Formula  Symmetry  System  Functional  net spin moment [μB/atom]
CrRbSe<sub>2</sub>  R-3m  with the lattice vectors of CsCrSe<sub>2</sub>  WC  0.75
Cr<sub>2</sub>CaS<sub>4</sub>  P2/m  parallel magnetic moments  TASK  0.86